Calculated properties

r²SCAN predicts that Hf on Si's site next to Hf on Si's site in α-quartz SiO2 [P3221] (in its lowest form at each charge) (remark: the supercell may bias an open shell's anisotropy; depends on the cell's size; not checked against measurements) has a lowest eigenvalue of the elastic dipole tensor in charge state +1, with the Fermi level at the VBM (positive for lattice expansion) of -2.8 eV, an intermediate principal value of the elastic dipole tensor (positive = expansive) for charge state +1, Fermi level at the VBM of 2.7 eV and a maximum eigenvalue of the elastic dipole tensor Pij for q = +1 and EF = E_VBM (positive = expansive) of 13.3 eV.
r2SCAN+rVV10 predicts that the reaction Si-N + HBr → Si-Br + H-N of one molecule with one Si-N bond in glassy Si4O5N2 (mean over 3 typical bonds) (remark: this method missed its lab check on reaction energies; a learned potential made the glass; many such bonds gave no path; at some sites the attacked bond doesn't fully break) has an E(product) − E(empty glass) − E(free molecule) of 1.26 eV.